First-principles data

r2SCAN gives the Ba-In-Ga compound Ba3In7Ga4 (C2/m) a per-atom electron population of the occupied Ga(4s) states of 1.3, an occupied Ga 4s band center relative to the Fermi level of -6.00 eV, a per-atom electron population of the occupied Ga(4p) states of 2.3 and an occupied Ga 4p band center relative to the Fermi level of -2.64 eV.
r2SCAN predicts that barium rhodium platinum germanide (BaRhPtGe2) (I-4m2) has a per-atom electron population of the occupied Ba(5p) states of 6.0, an occupied Ba 5p band center relative to the Fermi level of -14.22 eV, a per-atom electron population of the occupied Rh(4d) states of 8.4, an occupied Rh 4d band center relative to the Fermi level of -3.04 eV, a per-atom electron population of the occupied Pt(5d) states of 9.0 and an occupied Pt 5d band center relative to the Fermi level of -4.30 eV.
r2SCAN predicts that barium iridium hydride (BaIrH5) (Pna21) has a per-atom electron population of the occupied Ba(5p) states of 6.0, a centre of gravity of the occupied Ba 5p states with respect to the top of the valence band of -11.79 eV, a per-atom electron population of the occupied Ir(5d) states of 8.1, a centre of gravity of the occupied Ir 5d states with respect to the top of the valence band of -1.62 eV, a per-atom electron population of the occupied H(1s) states of 1.3 and a centre of gravity of the occupied H 1s states with respect to the top of the valence band of -3.22 eV.
r²SCAN+rVV10 predicts that Ca4SbNTe (Cmcm) has a per-atom electron population of the occupied Sb(5s) states of 1.8, a centre of gravity of the occupied Sb 5s states with respect to the top of the valence band of -8.37 eV, a per-atom electron population of the occupied Sb(5p) states of 5.0, a centre of gravity of the occupied Sb 5p states with respect to the top of the valence band of -1.38 eV, a per-atom electron population of the occupied N(2p) states of 4.9 and a centre of gravity of the occupied N 2p states with respect to the top of the valence band of -1.55 eV.
r2SCAN predicts that CaBi2NbO8 (Cmmm) has a per-atom electron population of the occupied Bi(6s) states of 1.2, an occupied Bi 6s band center relative to the Fermi level of -9.76 eV, a per-atom electron population of the occupied Bi(6p) states of 1.1, an occupied Bi 6p band center relative to the Fermi level of -5.31 eV, a per-atom electron population of the occupied Nb(4d) states of 2.5 and an occupied Nb 4d band center relative to the Fermi level of -4.74 eV.
r2SCAN predicts that LaMg3Rh4 (P4/mmm) has a per-atom electron population of the occupied La(5d) states of 2.6, an occupied La 5d band center relative to the Fermi level of -2.72 eV, a per-atom electron population of the occupied La(4f) states of 0.3, an occupied La 4f band center relative to the Fermi level of -1.73 eV, a per-atom electron population of the occupied Rh(4d) states of 8.7 and an occupied Rh 4d band center relative to the Fermi level of -1.95 eV.
r²SCAN+U predicts that Fe4B6O12S (Cm) has a per-atom electron population of the occupied S(3p) states of 5.1 and a centre of gravity of the occupied S 3p states with respect to the top of the valence band of -3.17 eV.
r2SCAN gives LaSc(BO3)2 (R-3) a per-atom electron population of the occupied La(5d) states of 1.0, a centre of gravity of the occupied La 5d states with respect to the top of the valence band of -2.83 eV, a per-atom electron population of the occupied La(4f) states of 0.2, a centre of gravity of the occupied La 4f states with respect to the top of the valence band of -1.56 eV, a per-atom electron population of the occupied Sc(3d) states of 1.1 and a centre of gravity of the occupied Sc 3d states with respect to the top of the valence band of -2.89 eV.